Computed values

We ran GW (G₀W₀@LDA) on rocksalt table salt in Fm3̄m and found that its calculated smallest direct gap is 7.998 eV. Experiment gives it a band gap of 8.6 eV (298 K).

We ran GLLB-SC on ordered BeCd₂Se₀.₅Te₂.₅ in Pmm2 and found that its calculated smallest direct gap is 1.858 eV.

We ran WC on a free-standing 2D crystal of HgPbSe₂ and found that its calculated smallest direct gap is 0.335 eV.

When ordered Cd₀.₅Zn₀.₅Ga₂O₄ in F4̄3m is calculated with PBE0@PBE, the calculated smallest direct gap is 4.342 eV.